Q: What does PET-OMat-S (machine-learned potential) give for Mg2ZnCdIn2 (P-4m2)?
A: The highest zone-centre vibration of the computed cell is 199.5 cm⁻¹.

Task: estimate the GGA-PBEsol result for BaSr2NiS4 (C2/c) (remark: not the ground state).
Answer: highest zone-centre vibration of the computed cell 390.3 cm⁻¹ and largest spin moment on one atom 1.004 μB

Q: What does MACE-MPA-0+D3(BJ) (machine-learned potential) give for LuTaO4 (I41/a)?
A: The highest zone-centre vibration of the computed cell is 793.1 cm⁻¹.

Task: estimate the HSE06+D3 result for Tl4H4Te3Se (P1).
Answer: highest zone-centre vibration of the computed cell 4305 cm⁻¹

Task: estimate the MACE-MPA-0 (machine-learned potential) result for rutile vanadium dioxide (P4_2/mnm).
Answer: highest zone-centre vibration of the computed cell 704.8 cm⁻¹

Task: estimate the r²SCAN result for Fr2K2Br3Cl (Pm).
Answer: highest zone-centre vibration of the computed cell 126.1 cm⁻¹ and energy of mixing from FrKCl2 and FrKBr2 in the R-3m structure 3.285 meV/atom

Task: estimate the GGA-PBEsol result for Mg2AlGaAs2O2 (Pc).
Answer: highest zone-centre vibration of the computed cell 589.8 cm⁻¹, energy of mixing from MgGaAsO and MgAlAsO in the Pca21 structure 0.602 meV/atom and hole mass (harmonic mean over directions) 1.302 m_e

Task: estimate the HSE result for Ba2SrCa3As6 (R32).
Answer: highest zone-centre vibration of the computed cell 232.7 cm⁻¹ and energy of mixing from BaCaAs2 and SrCaAs2 in the P-6m2 structure 6.178 meV/atom